DFT results

1. silyl-transfer reaction BBr3 + SiHCl3 → BBr2SiCl3 + HBr in the gas phase: ωB97X-D3(BJ) B-Si distance (new bond in the first product) 2.00 Å, B-Si Mayer bond order (new bond in the first product) 0.91, Hirshfeld charge on the B in the first product 0.01 e, H-Br distance (new bond in the second product) 1.42 Å, H-Br Mayer bond order (new bond in the second product) 0.99